Computed values

1. N2H4 adsorbed on Mo(110) precovered with 1.7 PhEt per nm², 1.75 nm² cell, PhEt: ethylbenzene: rev-vdW-DF2 (remark: the search may have missed a lower arrangement of the layer) shortest N–Mo bond length between adsorbate and surface 2.31 Å, r_max(N–H), adsorbate-internal bonds 1.04 Å, intra-adsorbate N–N bond length 1.46 Å